Simulation summary

- C3Si7 (Cm, monoclinic), +2.4% biaxial strain in the (001) plane: optB88-vdW computed band gap 0.00 eV
- In2Y4O (P2_1/m, monoclinic), +2% biaxial strain in the (001) plane: SOGGA11 computed band gap 0.00 eV
- SnCs2BrCl3I2 (Amm2, orthorhombic): HSE06 computed band gap 2.19 eV
- Ba3As2S8 (P-3m1, trigonal), -1.5% biaxial strain in the (0001) plane: DD-r2SCANH computed E_g (direct) 2.610 eV, median ħω of optical transitions 7.747 eV
- thallium monofluoride (Pbcm, orthorhombic): r2SCAN+rVV10 E_f -1.91 eV per atom [experimental value: formation enthalpy = -324.7 kJ/mol (298 K)]
- Ti5WRu4 (P4/mmm), at 2 GPa: r²SCAN ΔV/V_0 -0.874 %
- ordered Mg0.25Cd0.75O (Cmmm, orthorhombic), Immm order: PBEsol relative energy vs. Cmmm ordering 0.000 meV atom⁻¹
- NiNb7 (Im-3m, cubic): PBEsol Poisson's ratio from the Hill-averaged bulk and shear moduli 0.347, speed of sound (longitudinal, polycrystalline) 5.534 km s⁻¹, v_t (polycrystal) 2.677 km s⁻¹, θ_D from elastic constants 351.1 K
- Pb2B2SiO7 (P-42_1m, tetragonal): r²SCAN CBM effective mass 1.03 m0
- Au2BaGe (P6_3/mmc, hexagonal): PBEsol E_f -0.48 eV per atom
- C6H16O14 (P-1, triclinic), at 8 GPa: HSE06+BSE E_b (lowest direct exciton) 1.315 eV, refractive index at 589 nm including excitonic effects 1.696
- cubic LaAlO3 (Pm-3m): HSE06@PBE computed E_g (direct) 5.338 eV [experimental value: LaAlO3 (perovskite, R-3c): band gap = 5.6 eV]
- CuCoIrW (F-43m, cubic), at 2 GPa: HSE06 computed band gap 0.00 eV
- 1T-vanadium(IV) selenide (P-3m1, trigonal), at 0.5 GPa: LDA (remark: doubtful) C44 26.92 GPa, Poisson's ratio from the Hill-averaged bulk and shear moduli 0.224
- MgFePdPt (Pmmm): PBEsol atomic volume 14.4 Å^3/atom
- Mn2MgC (R3m, rhombohedral): PBEsol E_f -0.02 eV per atom